Calculated properties

According to PBE0@PBE, a sheet of β-GaSe [P63/mmc] (1 layer) has an electron affinity χ of 3.07 eV. As measured, GaSe (phase not stated) has an electron affinity of 3.35 eV.